{"compound": "orthorhombic Ru3Al2Si(131) surface", "space_group": "Cmmm, No. 65", "method": "r2SCAN", "surface energy [J/m²]": 2.4}
{"compound": "rhombohedral Ni3Al2Si3(0001) surface", "space_group": "R3m, No. 160", "system": "non-spin-polarized", "method": "r2SCAN", "surface energy [J/m²]": 1.4}